Q: What does rev-vdW-DF2//r2SCAN+rVV10 give for C$_2$H$_4$ adsorbate on the (101) surface of α-cristobalite SiO$_2$ with a single silanol coverage of 4.9 per nm² (non-dissociative adsorption, θ = 0.61 nm⁻²) (remark: the same calculation in r2SCAN+rVV10 missed its lab check)?
A: The E$_{ad}$ (negative values indicate attraction to the surface) is -0.30 eV.

Q: What does rev-vdW-DF2//r2SCAN+rVV10 give for MgCp2 adsorbed on fluorinated monoclinic HfO2(-111), with 18.3 F per nm² (non-dissociative adsorption, θ = 0.76 nm⁻²) (remark: not checked against measurements; partly dissociated, with a bond stretched by over 18%; the surface is metastable, as it has a lower form; a bond of the surface opens)?
A: The E$_{ad}$ (negative values indicate attraction to the surface) is -1.01 eV.

Q: What does rev-vdW-DF2//r2SCAN+rVV10 give for atomic Cl adsorbed on hydroxylated α-Al2O3(0001), with 15.3 bridging OH per nm² (0.73/nm² coverage) (remark: not checked against measurements)?
A: The E$_{ad}$ (negative values indicate attraction to the surface) is -1.17 eV and the adsorption energy E$_{ads}$, with ½ E(Cl$_2$) as the adsorbate reference is 0.24 eV.

Task: estimate the r2SCAN+rVV10 result for 2,2,6,6-tetramethyl-3,5-heptanedione (enol) adsorbed on β-Si3N4(0001) with 6.0 F and 6.0 NH per nm² (non-dissociative adsorption, θ = 0.67 nm⁻²) (remark: not checked against measurements).
Answer: E$_{ad}$ (negative values indicate attraction to the surface) -0.77 eV